At the r²SCAN linear response level, Sc2C (space group P-3m1) (transition: Néel) shows a mean-field Néel temperature T_N from linear-response theory of 139 K, a Curie-Weiss temperature from linear response of 41 K, an energy width of the spin-wave dispersion from a linear-response (LR) calculation of 382 meV and a spin-wave speed c from linear-response exchange parameters of 96.3 km s⁻¹.